monoclinic BaSrLa2Zn4Si4 (C2/m) was studied in r2SCAN, where its average distance between Ba and its 12 nearest neighbours equals 3.482 Å and its average distance between Sr and its 12 nearest neighbours equals 3.465 Å.

Within r2SCAN, monoclinic BaSr3Cu4Sb4 (C2/m) is found to have an average distance between Ba and its 12 nearest neighbours of 3.512 Å and an average distance between Sr and its 12 nearest neighbours of 3.447 Å.

Within PBEsol, Ba3SrLi3AgAs4 (Cm) is found to have an average distance between Ba and its 12 nearest neighbours of 3.409 Å and an average distance between Sr and its 12 nearest neighbours of 3.337 Å.